| Compound | Symmetry | Case | measured | Theory | Remark | Result |
|---|---|---|---|---|---|---|
| cubic ordered Sn0.25Si0.75C | No. 215 | - | - | DFT-PBEsol | - | electron effective mass 0.60 m_e |
| trigonal Mg3Pb3S5Se | No. 156 | Ga on the Pb site (site 3 of 3), 1 out of 12 | - | PET-OMat-S (machine-learned potential) | - | ΔE_sub 0.61 eV |
| t-HfO2 | - | (100) surface, 3.6 Å thin film | - | DFT-PBE | - | ionization potential (IP) 6.16 eV |
| AlH3 | R-3c | (11-20) surface, 6.7 Å film | - | PBEsol+D3(BJ) | - | ionization potential (IP) 6.38 eV |
| tetragonal KIn4 | No. 139 | (100) surface, 7.4 Å thin film | - | DFT-PBE | - | mean nearest-neighbour distance 3.173 angstrom; height difference between the highest and lowest nuclei in the film 5.412 angstrom; minimum interatomic distance 2.960 angstrom |
| In2Ga2TeS3 | R3m | - | - | MACE-MPA-0+D3(BJ) (machine-learned potential) | doubtful: the cell is unstable against strain in DFT | elastic tensor component C44 13.83 GPa; Voigt-Reuss-Hill Poisson ratio ν_VRH 0.247 |
| In3Al2GaSe3Te3 | - | two-dimensional structure | - | DFT-HSE06 | doubtful | EA 3.96 eV |
| orthorhombic FePI | No. 31 | neutral P-site vacancy, 24-atom supercell | - | DFT-PBEsol | - | average outward displacement of the defect's nearest neighbors 0.191 angstrom; largest displacement magnitude among host-lattice atoms 0.293 angstrom |
| PdSeS | P212121 | (100) surface, 8.4 Å film | - | DFT-PBEsol | - | surface energy 0.74 J/m2 |
| Fe9Co7 | Pm-3m | Al substituting for Co (site 3 of 3), 1 in 14 | - | MACE-MPA-0 (machine-learned potential) | - | ΔE_sub 0.10 eV |
| rutile NiF2 | - | - | a = 4.65, c = 3.08 Å (rutile), density 4.72 g/cm³ (pycnometry in benzene) | DFT-PBEsol | doubtful | lattice parameter along the a axis 4.567 angstrom; unit-cell parameter c 3.065 angstrom; ρ_calc 5.024 g/cm³; mean nearest-neighbour distance 1.950 angstrom; minimum interatomic distance 1.950 angstrom |
| hexagonal Nb3VN4 | No. 187 | - | - | DFT-PBE | doubtful: it includes the strain energy of another functional's geometry | ΔHf -1.28 eV/atom |